Calculated properties

Al substituting for Ga in Y2Ir3GaSi4 (P-4m2) (1 in 4) was studied in PBEsol, where its density of states within about 0.4 eV of the Fermi level equals 0.471 states/eV per atom.
Within PBEsol, a neutral tellurium interstitial in ordered Cs0.5Rb0.5Te0.5Se0.5 (P3m1) (36-atom host supercell) is found to have a largest shift of a host atom of 2.541 Å.
The (100) surface of VWRu (P4/nmm) (4.5 Å film) was studied in MGGAC (remark: doubtful), where its theoretical band gap equals 0.00 eV.
Within r2SCAN, rhombohedral barium cyanamide is found to have a theoretical widest gap near the Fermi level of 2.578 eV and a theoretical gap between filled and empty levels of 2.578 eV.
Within PET-OMat-S (machine-learned potential), gallium-site indium in strontium gallium phosphide (Sr3Ga2P4) (C2/c) (on 1 of 8 sublattice sites) is found to have a substitution energy of 0.39 eV.
A 2D slab of BaPb2C2O6F2 (R-3m) (3L) was studied in SCAN, where its electron affinity equals 1.08 eV.
Within HSE06, the (010) surface of Ni2GaGe2 (Pmmn) (8.2 Å film) is found to have a density of states within about 0.2 eV of the Fermi level of 0.297 states/eV per atom.
lanthanum copper fluoride (LaCu2F8) (I422) was studied in PBEsol, where its lattice constant a equals 5.512 Å and its lattice constant c equals 10.60 Å.